Computed values

With r2SCAN+D3(BJ)-ATM, we obtain for a two-dimensional (2D) nanosheet of TaSn$_2$S$_4$Se$_2$ in C2/m, monoclinic (1L) a density of states within about 0.2 eV of the Fermi level of 0.186 states/eV per atom.
With v2-sregTM, we obtain for the (110) face of Ca$_2$AgIn in Fm$\bar{3}$m, cubic (7.9-Å-thick slab) a density of states within about 0.2 eV of the Fermi level of 0.752 states/eV per atom.